Crystal & Symmetry & Case & Functional & Remark & Result \\
\hline
CaWO4 & I41/a & Sn substituting for Ca, 25% Sn & DFT-HSE06 & - & calculated widest gap near the Fermi level 4.076 eV; calculated gap between filled and empty levels 4.076 eV \\
FrCoBr3 & P63/mmc & neutral Co vacancy, 30-atom cell & DFT-PBEsol & doubtful: the moment doesn't fit the electron count, so bands are partly filled on this k-mesh & density of states within about 0.4 eV of the Fermi level 0.822 states/eV per atom; spin polarisation near the Fermi level -47.43 %; net spin moment of the cell 16.55 μB; largest spin moment on one atom 2.517 μB \\
lanthanum yttrium selenide (LaY4Se5) & R-3m, No. 166 & (11-20) facet, 8.1 Å film & DFT-r2SCAN & - & surface energy 0.95 J/m2 \\
W3Ir intermetallic & Pm-3n, No. 223 & - & DFT-r2SCAN & - & Poisson's ratio (Hill average) 0.309; longitudinal speed of sound in a polycrystal 5.190 km/s; transverse speed of sound in a polycrystal 2.728 km/s; elastic Debye temperature 363.5 K \\
S6SeSn4Te & Cm, No. 8 & In incorporated on the Sn sublattice (In_Sn) (next to 5 S and 1 Te), 1 in 8 & DFT-HSE06 & - & calculated widest gap near the Fermi level 0.311 eV; calculated gap between filled and empty levels 0.000 eV; net spin moment of the cell 1 μB; largest spin moment on one atom 0.466 μB \\
ZrSe2Br2 & P-1 & - & HSE06+D3(BJ) & - & calculated widest gap near the Fermi level 2.030 eV; calculated gap between filled and empty levels 2.030 eV \\
AgPt3Au4Al8 intermetallic & P1, No. 1 & - & AM05 & doubtful: it includes the strain energy of another functional's geometry & energy of formation -0.54 eV/atom \\
Ta5Mo3 intermetallic & I4mm, No. 107 & vanadium incorporated on the Ta sublattice (site 1 of 4), 1 in 20 & TM & - & density of states within about 0.4 eV of the Fermi level 0.912 states/eV per atom \\
F6GeTl2 & P-3m1, No. 164 & - & PET-OMat-S (machine-learned potential) & - & volume 17.3 Å³/atom \\
Ca8AuBi5 intermetallic & I-4, No. 82 & neutral Ca on the Bi site (Ca_Bi) (site 2 of 2), 28-atom cell & r²SCAN+D3(BJ) & - & net spin moment of the cell 0.999 μB; largest spin moment on one atom 0.078 μB \\
SSb2Y3 & P-3m1, No. 164 & (10-10) facet, 14.4 Å film & DFT-PBEsol & - & work function 3.44 eV \\
Ra2ZnBi2 & Ibam & - & DFT-HSE06 & - & mean electron mass 0.50 m_e \\
calcium magnesium zinc oxide (CaMg6ZnO8) & P4/mmm, No. 123 & - & DFT-HSE06 & - & calculated widest gap near the Fermi level 4.509 eV; calculated gap between filled and empty levels 4.509 eV \\
Co & R-3m & (0001) surface, 22.6 Å film & r²SCAN+rVV10 & - & density of states within about 0.2 eV of the Fermi level 0.792 states/eV per atom; spin polarisation near the Fermi level -67.57 %; largest spin moment on one atom 2.131 μB \\
Ti9InAl2 intermetallic & P4/mmm, No. 123 & neutral vacancy on the Ti sublattice (V_Ti) (site 2 of 4), 24-atom cell & DFT-r2SCAN & - & mean outward shift of the defect site's first shell of neighbours -0.001 Å; largest shift of a host atom 0.051 Å \\
Sr2In3Bi2 intermetallic & C2/m, No. 12 & (110) facet, 9.5 Å film & HSE12+SOC & - & density of states within about 0.2 eV of the Fermi level 0.351 states/eV per atom \\
cadmium tin oxide (Cd2SnO4) & Pbam, No. 55 & Si incorporated on the Cd sublattice (Si_Cd), 1 in 8 & r²SCAN+D3(BJ)-ATM & doubtful: the moment doesn't fit the electron count, so bands are partly filled on this k-mesh & net spin moment of the cell 0.875 μB; largest spin moment on one atom 0.136 μB \\
potassium palladium telluride (K2Pd3Te4) & Fmmm, No. 69 & (110) facet, 11.4 Å film & DFT-r2SCAN & - & surface energy 0.60 J/m2 \\
tungsten titanium molybdenum telluride (WTiMo2Te8) & P-6m2, No. 187 & I incorporated on the Te sublattice (I_Te) (site 1 of 4), 1 in 24 & optB86b-vdW & - & density of states within about 0.4 eV of the Fermi level 0.399 states/eV per atom \\
Mg3Hf2TaN6 & C2/m & neutral O interstitial, 36-atom cell, from the pure elements & MACE-MPA-0 (machine-learned potential) & - & defect formation energy 0.11 eV \\
Sr2In4O7N & P1 & far pair & vdW-DF-C09 & doubtful: it includes the strain energy of another functional's geometry & interaction energy of the pair (negative for attraction) 0.001 eV \\
M-type GdO4Ta & C2/c, No. 15 & W incorporated on the Gd sublattice (W_Gd), 1 in 4 & DFT-PBEsol & - & net spin moment of the cell 24 μB; largest spin moment on one atom 6.870 μB \\
NbCo4Ni intermetallic & F-43m, No. 216 & neutral vacancy on the Ni sublattice (V_Ni), 24-atom cell & DFT-HSE06 & - & density of states within about 0.4 eV of the Fermi level 0.408 states/eV per atom; spin polarisation near the Fermi level -24.94 %; net spin moment of the cell 24.81 μB; largest spin moment on one atom 2.010 μB \\
rhodium silicide (Rh3Si) & I4/mcm, No. 140 & - & DFT-PBEsol & - & volume 13.2 Å³/atom \\
niobium chromium sulfide (NbCr2S6) & C2/m, No. 12 & - & r²SCAN+rVV10 & - & mean distance from S to its 3 nearest neighbours 2.400 Å \\
Mg3YCu8 intermetallic & Cm, No. 8 & Ni incorporated on the Cu sublattice (Ni_Cu) (site 1 of 4), 1 in 24 & PET-OMat-S (machine-learned potential) & - & substitution energy -0.17 eV \\
hafnium zirconium titanium selenide (Hf2ZrTiSe8) & P2, No. 3 & sheet, 2 layers & DFT (LDA) & - & electron affinity 5.59 eV \\
CuNi3Al6 intermetallic & Amm2, No. 38 & - & DFT-HSE06 & - & calculated band gap 0.00 eV \\
CaMg3Nb2N6 & P1 & - & optB88-vdW & - & calculated band gap 1.29 eV \\
HgAs2 & P-3m1 & (11-20) surface, 9.2 Å film & DFT-HSE06 & - & calculated smallest direct gap 1.149 eV \\
calcium manganese fluoride (CaMnF6) & C2/m, No. 12 & (010) facet, 5.7 Å film & r²SCAN+rVV10 & - & net moment 0.38 μB/atom \\
Pt8In intermetallic & I4/mmm, No. 139 & - & HSE12s & - & density of states within about 0.2 eV of the Fermi level 0.759 states/eV per atom \\